Calculated properties

BiAsS3 (space group Pnma, orthorhombic) by DFT-HSE06 → calculated E_gap 1.45 eV
Fe2Al3 (space group I4/mmm), (001) surface, 21.4 Å film by WC → workfunction 3.08 eV
Ag2B2TeSe3 (space group P1, triclinic) by GW (G0W0@PBE) → median photon energy hν for optical transitions 5.199 eV
RhV3Ta4 (space group P4/mmm, tetragonal), point defect Mo_Ta, sublattice concentration 1/16 by r2SCAN+SOC (remark: doubtful: it includes the strain energy of another functional's geometry) → ΔE_sub 0.06 eV
AgNi3Ca2Sb4 (space group P-4m2, tetragonal), neutral point defect V_Ca, 30 atoms per supercell, pure elements as reference by DFT-PBEsol → energy of formation 3.18 eV
In5PtCa (space group P4/mmm, tetragonal) by mBEEF → near-Fermi-level density of states (DOS, window half-width ≈ 0.4 eV) 0.325 states/eV per atom
tetragonal yttrium orthoniobate (space group I41/a, tetragonal), point defect Te_Nb, dopant: Te, 10% by N12 → total spin magnetic moment of the cell 1 Bohr magnetons, largest local spin magnetic moment μ_spin 0.166 Bohr magnetons
SnGeSi2O8 (space group P2/m, monoclinic), neutral point defect V_O (next to 2 Si), 48 atoms per supercell, pure elements as reference by MACE-MPA-0 (machine-learned potential) → energy of formation 4.38 eV
In4CdP4S (space group R3m, rhombohedral), point defect Al_In (site 4 of 4), sublattice concentration 1/16 by DFT-r2SCAN → calculated largest energy gap near the Fermi level 1.021 eV, calculated HOMO-LUMO gap 1.021 eV
Cd4S3Se(010) surface (space group C2/m, monoclinic), 3.9 Å thick layer by BEEF-vdW (remark: doubtful: it includes the strain energy of another functional's geometry) → γ_surf 0.42 J m⁻²
Al4Ir5Ta (space group P4/mmm, tetragonal) by HISS → near-Fermi-level density of states (DOS, window half-width ≈ 0.4 eV) 0.142 states/eV per atom
GaPt2Mg (space group I4/mmm, tetragonal), neutral point defect V_Ga, 32 atoms per supercell, pure elements as reference by optB88-vdW (remark: doubtful: it includes the strain energy of another functional's geometry) → energy of formation 0.89 eV
ScHf3Zr2 (space group P-62m), neutral Zr vacancy, 48-atom cell by r2SCAN+D3(BJ)-ATM → near-Fermi-level density of states (DOS, window half-width ≈ 0.4 eV) 0.858 states/eV per atom
Ag3Br2Cl2(110) surface (space group P-1, triclinic), 9.2 Å thick layer by mBEEF → near-Fermi-level density of states (DOS, window half-width ≈ 0.2 eV) 0.367 states/eV per atom
Nb2NiS6 (space group C2/m, monoclinic) by PBEsol+DMFT → largest persistent d-electron local moment in the paramagnet 0.000 Bohr magnetons, largest equal-time local magnetic moment of any d shell 1.647 Bohr magnetons, ratio of the quasiparticle effective mass to the band mass 1.081
orthorhombic indium(II) sulfide, point defect Pd_In, sublattice concentration 1/16 by DD-RSH-CAM (remark: doubtful) → calculated largest energy gap near the Fermi level 1.129 eV, calculated HOMO-LUMO gap 1.129 eV; vs measured: undoped InS (β, orthorhombic, Pnnm): band gap = 2.07 eV (indirect)